Simulation summary

Rb₂SnBr₅Cl [I4mm, tetragonal]; PBE; density: 3.691 g/cm3; mean distance to the closest neighbouring atom: 2.879 Å; a-axis length: 7.741 Å; c-axis lattice parameter: 10.88 Å; avg. NN distance (Cl): 2.485 Å; avg. NN distance (Br): 2.648 Å
PdAuIn8 [C222]; PBE; density: 8.052 g/cm3; mean distance to the closest neighbouring atom: 2.824 Å; a-axis length: 6.415 Å; b-axis length: 12.20 Å; c-axis lattice parameter: 6.442 Å; average nearest-neighbor distance around Au (CN = 8): 2.894 Å